Computed values

BaNpMoO6 (P312) by r2SCAN → electron effective mass 8.20 m_e
LaBi$_{7}$Ti$_{6}$O$_{24}$ (#1) by r2SCAN → electron effective mass 1.40 m_e
CaZr(PO4)2 (C2/m) by r2SCAN → electron effective mass 2.00 m_e
ScNbCo$_{2}$Bi$_{2}$ (#31) by r2SCAN → electron effective mass 1.50 m_e
Sr$_{10}$CuRu$_{4}$O$_{20}$ (#87) by r2SCAN → electron effective mass 4.90 m_e
CdZnAsI (#160) by r2SCAN+rVV10 → electron effective mass 0.14 m_e
CsAg$_{2}$Sc$_{3}$Se$_{6}$ (#12) by r2SCAN+rVV10 → electron effective mass 0.71 m_e
Ag2ZnGeS4 (Pmn2_1, no. 31) by r2SCAN → electron effective mass 0.21 m_e